First-principles data

ScCuSn in P63mc by optB86b-vdW -> density 6.65 g/cm³, energy above competing phases -107 meV/atom, states at Fermi level 0.17 per eV per atom
NiMn3O5 in Cmcm, No. 63 by r²SCAN+U -> density 5.54 g/cm³, energy above competing phases 104 meV/atom